orthorhombic CaOsN$_3$ (space group Cmcm, orthorhombic) / HSE06 (remark: doubtful: it includes the strain energy of another functional's geometry) / energy of formation 0.05 eV/atom
monoclinic CuAgSc$_2$S$_3$Te (space group Cm, monoclinic) / rMS-RPBEl / calculated smallest direct gap 1.269 eV
inverse Heusler Fe2CoSi (space group F-43m), +3% biaxial strain in the (001) plane, other dimensions held / r²SCAN / density of states within about 0.2 eV of the Fermi level 0.625 states/eV per atom / mean Fermi velocity 3.828 10⁵ m/s / spin polarisation near the Fermi level -32.12 % / largest spin moment on one atom 2.864 μB / orbital moment of the most magnetic element 0.032 μB / energy relative to the unstrained cell 25.10 meV/atom
tetragonal Mg$_5$Zr$_4$ (space group I4/mmm, tetragonal), +1% biaxial strain parallel to (110) / GGA-PBEsol / density of states within about 0.2 eV of the Fermi level 0.737 states/eV per atom / energy relative to the unstrained cell 1.151 meV/atom / mean in-plane stress, positive in tension 0.837 GPa